According to PET-OMAD-S (machine-learned potential), Ge4S7Se (space group R3m) has a compression modulus of 56 GPa.
According to revPBE, GaAlNSb (space group Pmm2) has a N(EF) of 0.323 states/eV per atom and a Fermi-surface average of vF of 7.652 10⁵ m/s.
Experimentally, BaTiO3 (Pm-3m) has a refractive index of 2.4 (cubic perovskite, single crystal, paraelectric phase). Experimentally, BaTiO3 (P4mm) has an electronic permittivity of 5.8 (square of refractive index) and a size of the birefringence of 0.064 (single crystal, at 600 nm). At the DFT (PBE) level, cubic BaTiO₃ (space group Pm3̄m) shows a lowest Γ-point phonon frequency excluding acoustic modes (imaginary reported as negative) of -246.6 cm⁻¹, an ε∞ (isotropic average) of 6.730, a n_avg (long-wavelength limit, mean over directions) of 2.594 and a birefringence (ne − no) of 0.000.
According to revPBE, CdTiH₃F₃ (space group Pmmm) (uniaxial [010] strain of -1.2%) has a density of states within about 0.2 eV of the Fermi energy of 0.114 states/eV per atom, a degree of spin polarisation around EF of 70.72 % and a largest single-site spin moment (m_max) of 0.379 μ_B.
According to DFT (PBE), Re₂Ag (space group Cmmm) has a density of states within about 0.2 eV of the Fermi energy of 0.915 states/eV per atom.
At the rSCAN level, Ba₂ScTaO₆ (space group Pmm2) (remark: doubtful: it includes the strain energy of another functional's geometry) shows an enthalpy of formation of -3.42 eV/atom.
At the BLYP level, cubic perovskite KMnF₃ (space group Pm3̄m) ((001) biaxial strain, ε = +2%) shows a computed electronic band gap of 2.57 eV.
At the DFT (PBE) level, GeHf₂O₆ (space group C2) ((100) biaxial strain, ε = +2.4%) shows a largest O–ligand distance in the first coordination shell of 1.954 Å and a perpendicular strain ε⊥ along the (100) normal of 0.763 %.
At the DFT-LDA level, CdBi₂ (space group P6/mmm) shows a density of states within about 0.2 eV of the Fermi energy of 0.576 states/eV per atom and a Fermi-surface average of vF of 9.203 10⁵ m/s.
At the DFT-LDA level, AsRuO₃ (space group R3m) ((0001) biaxial strain, ε = +0.8%) shows a density of states within about 0.2 eV of the Fermi energy of 0.603 states/eV per atom, an elastic strain energy of 0.985 meV per atom and a direction-averaged in-plane stress σip (positive for tension) of 1.673 GPa.
According to DFT (PBEsol), ordered In₀.₂₅Ga₀.₃₇₅Al₀.₃₇₅N (space group Pm) (Pm ordering, 60% unlike pairs) has a computed minimum direct band gap of 1.060 eV.
At the DFT (PBEsol) level, KGaSTe (space group R3m) (remark: doubtful) shows a harmonic mean of the directional hole effective masses of 0.972 m0.
According to Stillinger-Weber (force field), ordered HgS₀.₂₅Se₀.₇₅ (space group P3m1) ((0001) biaxial strain, ε = -2.4%) has an elastic strain energy of 9.373 meV per atom and a direction-averaged in-plane stress σip (positive for tension) of -2.333 GPa.
At the PET-OMat-S (machine-learned potential) level, CO₂ (space group P6₂22) shows a lowest Γ-point phonon frequency excluding acoustic modes (imaginary reported as negative) of -245.0 cm⁻¹.
According to PET-OMAD-S (machine-learned potential), Pt10Tl2AsP (space group Pmmm) (-2.4% uniaxial strain along [100]) has a volume of 16.1 Å³/atom.
According to DFT (PBEsol), Ti₃W₂Si₃ (space group P6₃/mcm) has a density of states within about 0.4 eV of the Fermi energy of 0.676 states/eV per atom.
At the PET-OMAD-S (machine-learned potential) level, ordered YSc₀.₅Ga₀.₅N₂ (space group R3̄m) shows a second-order elastic constant C44 of 73.82 GPa, a Poisson's ratio (Hill) of 0.324, a polycrystalline P-wave velocity of 6.830 km/s, a transverse wave speed cT in a polycrystalline solid of 3.482 km/s and a Debye temperature derived from elastic moduli of 504.2 K.
At the PET-OMat-S (machine-learned potential) level, RbKS₃ (space group Cmc2₁) (uniaxial [001] strain of -3%) shows an elastic strain energy of 1.143 meV per atom and a uniaxial stress (tension positive) of -0.427 GPa.
According to SevenNet-l3i5 (machine-learned potential), cubic CsPbBr₃ (-2.4% [111] uniaxial strain, lateral dimensions fixed) has a lowest Γ-point phonon frequency excluding acoustic modes (imaginary reported as negative) of 10.75 cm⁻¹.
At the DFT-LDA level, ordered LiTa₀.₅Nb₀.₅O₃ (space group R3) (pressure: 4.5 GPa) shows a volume of 9.9 Å³/atom.
At the SevenNet-l3i5 (machine-learned potential) level, Sr₂TiSnO₆ (space group I4/m) shows a volume of 13.0 Å³/atom.
According to WC, α-GeTe (space group R3m) (-1.5% biaxial strain in the (0001) plane) has an elastic strain energy of 3.625 meV per atom and a direction-averaged in-plane stress σip (positive for tension) of -1.423 GPa.
At the PBE+D3(BJ) level, ordered In₀.₅Ga₀.₅P₀.₅Sb₀.₅ (space group R3m) shows a compression modulus of 57 GPa.
At the DFT (PBE) level, KBiTi2O6 (space group Fm-3m) shows a volume of 12.1 Å³/atom.